Calculated properties

According to G0W0@ωB97X-D3(BJ)//ωB97X-D3(BJ), gaseous MnCl2 (name: manganese dichloride) (remark: not checked against measurements) has a binding energy of occupied level 1 (counted from the highest, with levels of like energy grouped) of 11.2 eV, a binding energy of occupied level 2 (counted from the highest, with levels of like energy grouped) of 11.8 eV, a binding energy of occupied level 3 (counted from the highest, with levels of like energy grouped) of 11.9 eV, a binding energy of occupied level 4 (counted from the highest, with levels of like energy grouped) of 12.0 eV, a binding energy of occupied level 5 (counted from the highest, with levels of like energy grouped) of 12.0 eV and a binding energy of occupied level 6 (counted from the highest, with levels of like energy grouped) of 12.4 eV. At the G0W0@ωB97X-D3(BJ)//ωB97X-D3(BJ) level, gaseous [MgF2]2 (name: magnesium difluoride dimer) shows a binding energy of occupied level 1 (counted from the highest, with levels of like energy grouped) of 13.5 eV. According to G0W0@ωB97X-D3(BJ)//ωB97X-D3(BJ), gaseous AuMe(PF3) (name: methyl(trifluorophosphine)gold) (remark: not checked against measurements) has a binding energy of occupied level 1 (counted from the highest, with levels of like energy grouped) of 9.4 eV, a binding energy of occupied level 2 (counted from the highest, with levels of like energy grouped) of 11.1 eV, a binding energy of occupied level 3 (counted from the highest, with levels of like energy grouped) of 11.5 eV, a binding energy of occupied level 4 (counted from the highest, with levels of like energy grouped) of 13.7 eV, a binding energy of occupied level 5 (counted from the highest, with levels of like energy grouped) of 15.4 eV and a binding energy of occupied level 6 (counted from the highest, with levels of like energy grouped) of 16.7 eV. According to G0W0@ωB97X-D3(BJ)//ωB97X-D3(BJ), gaseous TiCpCl3 (name: trichloro(cyclopentadienyl)titanium) (remark: not checked against measurements) has a binding energy of occupied level 1 (counted from the highest, with levels of like energy grouped) of 9.9 eV, a binding energy of occupied level 2 (counted from the highest, with levels of like energy grouped) of 10.9 eV, a binding energy of occupied level 3 (counted from the highest, with levels of like energy grouped) of 11.6 eV, a binding energy of occupied level 4 (counted from the highest, with levels of like energy grouped) of 12.0 eV, a binding energy of occupied level 5 (counted from the highest, with levels of like energy grouped) of 12.5 eV and a binding energy of occupied level 6 (counted from the highest, with levels of like energy grouped) of 12.5 eV. At the G0W0@ωB97X-D3(BJ)//ωB97X-D3(BJ) level, gaseous Si2 (name: disilicon) (remark: not checked against measurements) shows a binding energy of occupied level 1 (counted from the highest, with levels of like energy grouped) of 8.0 eV, a binding energy of occupied level 2 (counted from the highest, with levels of like energy grouped) of 8.3 eV, a binding energy of occupied level 3 (counted from the highest, with levels of like energy grouped) of 8.8 eV, a binding energy of occupied level 4 (counted from the highest, with levels of like energy grouped) of 11.9 eV, a binding energy of occupied level 5 (counted from the highest, with levels of like energy grouped) of 12.7 eV and a binding energy of occupied level 6 (counted from the highest, with levels of like energy grouped) of 15.9 eV. At the G0W0@ωB97X-D3(BJ)//ωB97X-D3(BJ) level, gaseous OsF6 (name: osmium hexafluoride) (remark: not checked against measurements) shows a binding energy of occupied level 1 (counted from the highest, with levels of like energy grouped) of 12.5 eV, a binding energy of occupied level 2 (counted from the highest, with levels of like energy grouped) of 15.2 eV, a binding energy of occupied level 3 (counted from the highest, with levels of like energy grouped) of 15.8 eV, a binding energy of occupied level 4 (counted from the highest, with levels of like energy grouped) of 16.1 eV, a binding energy of occupied level 5 (counted from the highest, with levels of like energy grouped) of 16.4 eV and a binding energy of occupied level 6 (counted from the highest, with levels of like energy grouped) of 17.2 eV. At the G0W0@ωB97X-D3(BJ)//ωB97X-D3(BJ) level, gaseous SbCl3(SMe2) (name: trichloro(dimethyl sulfide)antimony) shows a binding energy of occupied level 1 (counted from the highest, with levels of like energy grouped) of 9.2 eV. At the G0W0@ωB97X-D3(BJ)//ωB97X-D3(BJ) level, gaseous MnCp(CO)(SMe2) (name: carbonyl(cyclopentadienyl)(dimethyl sulfide)manganese) (remark: not checked against measurements) shows a binding energy of occupied level 1 (counted from the highest, with levels of like energy grouped) of 5.9 eV, a binding energy of occupied level 2 (counted from the highest, with levels of like energy grouped) of 6.2 eV, a binding energy of occupied level 3 (counted from the highest, with levels of like energy grouped) of 6.6 eV, a binding energy of occupied level 4 (counted from the highest, with levels of like energy grouped) of 7.5 eV, a binding energy of occupied level 5 (counted from the highest, with levels of like energy grouped) of 7.7 eV and a binding energy of occupied level 6 (counted from the highest, with levels of like energy grouped) of 8.8 eV. At the G0W0@ωB97X-D3(BJ)//ωB97X-D3(BJ) level, gaseous CoCl2(tmeda) (name: dichloro(tetramethylethylenediamine)cobalt) (remark: not checked against measurements) shows a binding energy of occupied level 1 (counted from the highest, with levels of like energy grouped) of 8.6 eV, a binding energy of occupied level 2 (counted from the highest, with levels of like energy grouped) of 9.1 eV, a binding energy of occupied level 3 (counted from the highest, with levels of like energy grouped) of 9.2 eV, a binding energy of occupied level 4 (counted from the highest, with levels of like energy grouped) of 9.4 eV, a binding energy of occupied level 5 (counted from the highest, with levels of like energy grouped) of 9.5 eV and a binding energy of occupied level 6 (counted from the highest, with levels of like energy grouped) of 9.9 eV. At the G0W0@ωB97X-D3(BJ)//ωB97X-D3(BJ) level, gaseous ZnHI (name: hydridoiodozinc) shows a binding energy of occupied level 1 (counted from the highest, with levels of like energy grouped) of 9.9 eV. According to G0W0@ωB97X-D3(BJ)//ωB97X-D3(BJ), gaseous Sn(NH2) (name: amidotin) (remark: not checked against measurements) has a binding energy of occupied level 1 (counted from the highest, with levels of like energy grouped) of 6.7 eV, a binding energy of occupied level 2 (counted from the highest, with levels of like energy grouped) of 9.8 eV, a binding energy of occupied level 3 (counted from the highest, with levels of like energy grouped) of 10.2 eV, a binding energy of occupied level 4 (counted from the highest, with levels of like energy grouped) of 10.8 eV, a binding energy of occupied level 5 (counted from the highest, with levels of like energy grouped) of 15.1 eV and a binding energy of occupied level 6 (counted from the highest, with levels of like energy grouped) of 15.5 eV. According to G0W0@ωB97X-D3(BJ)//ωB97X-D3(BJ), gaseous SnH2(SiH3) (name: dihydrido(silyl)tin) (remark: not checked against measurements) has a binding energy of occupied level 1 (counted from the highest, with levels of like energy grouped) of 8.1 eV, a binding energy of occupied level 2 (counted from the highest, with levels of like energy grouped) of 10.3 eV, a binding energy of occupied level 3 (counted from the highest, with levels of like energy grouped) of 10.6 eV, a binding energy of occupied level 4 (counted from the highest, with levels of like energy grouped) of 11.6 eV, a binding energy of occupied level 5 (counted from the highest, with levels of like energy grouped) of 12.8 eV and a binding energy of occupied level 6 (counted from the highest, with levels of like energy grouped) of 15.6 eV.